Computed values

crystal, case, theory, remark, result
low-density amorphous structure of InGaZnO4 at 4.75 grams per cubic centimetre, "O atom (neighbours Ga at 1.83 Å (which has 4 O), Zn at 1.94 Å (4 O), In at 2.08 Å (4 O)), pristine, quenched model 4, 1 eV broadening, energies calibrated against the measured ZnO peak", r²SCAN with half a core hole, not checked against measurements; a learned potential made the glass, "peak absorption cross section at the oxygen K edge (1st peak out of 3) 1.18 Mb; O K-edge XANES peak height (absolute cross section, 2nd of 3 peaks) 0.96 Mb; σ_peak (O K-edge XAS, peak 3 of 3) 0.49 Mb"
amorphous indium-gallium oxide (1:2 In:Ga), "Ga atom (bonded to 4 O; 3.03 Å from the defect) at an O vacancy holding one H (charge +1; as H on metal; the missing O was bonded to 4 Ga; nearest metals Ga at 1.8 Å, Ga at 2.0 Å, Ga at 2.2 Å, Ga at 2.2 Å and Ga at 3.3 Å)", HSE06 on r²SCAN geometries, such values missed their lab check; a learned potential made the glass, C_Q (e²qQ/h) of ⁷¹Ga 9.8 MHz
WF6 adsorbed on bare monoclinic HfO2(001), "coverage 0.95 per nm², intact", r²SCAN+rVV10, "the surface is metastable, as it has a lower form; at best metastable, as a reacted form is lower in r2SCAN+rVV10; a bond of the surface opens", shortest bond length between an F atom of the adsorbate and an Hf atom of the surface 2.13 Å; shortest bond length between an W atom of the adsorbate and an O atom of the surface 1.72 Å; largest Δd(W-F) on adsorption 0.313 Å
amorphous Si3N4 with 4.3 NH2 and 4.3 NH per nm², "(tert-butyl)(dimethylamino)dimethylsilane adsorbed, 1.16 nm² cell, gas at 10 Pa", transition-state theory on r²SCAN+rVV10, not checked against measurements; one patch of a glass that a learned potential made; the slab has a lower form, "lg θeq for molecular adsorption at 250 °C, with no reactions considered -8.3"
a Ge dangling bond (backed by three O) near the interface of nitrided GeO2 on Ge(001), 5.1 Å into the amorphous GeO2 from interface 1, HISS, one site in one model; the same calculation in HSE06 missed its lab check, (0/-1) charge transition level above the Ge VBM 0.71 eV
"IrF6 + SiH3N(CH3)2 → Ir(N(CH3)2)F5 + SiH3F (ligand exchange, gas phase)", -, PW6B95-D3(BJ)//ωB97X-D3(BJ), not checked against measurements; strong spin-orbit coupling is left out, enthalpic barrier on the quartet potential energy surface at 298 K with respect to infinitely separated reactants -56.1 kJ/mol
gas-phase reaction Si(OiPr)4 + HF → SiF(OiPr)3 + iPrOH, -, r²SCAN-D4//PBE0-D3(BJ), not checked against measurements; the barrier from the reactants' complex may be much higher, "enthalpy of activation at 298 K (one step, relative to separated reactants) 40.2 kJ/mol"
amorphous oxide with a metal composition of In:Ga:Zn = 1:1:4, "O atom (bonded to 3 In and 1 Zn; 2.74 Å from the defect) at an O vacancy holding one H (charge -1; as H on metal; the missing O was bonded to 1 In and 3 Zn; nearest metals Zn at 1.6 Å, Zn at 1.8 Å, In at 2.0 Å, Zn at 2.1 Å and Zn at 3.5 Å)", r²SCAN, "not checked against measurements; a learned potential made the glass; it may ionize in a larger cell; metals trap two of the electrons, and in HSE06 such forms are almost never as stable as charge +1; without the cell's charged background, about 0.2 eV higher per unit of positive charge; with the core hole its sign may differ", initial-state O 1s core-level shift (CLS) from the mean O binding energy in the defect-free film 0.03 eV; initial-state ΔBE(O 1s) vs. the same atom without the defect 0.01 eV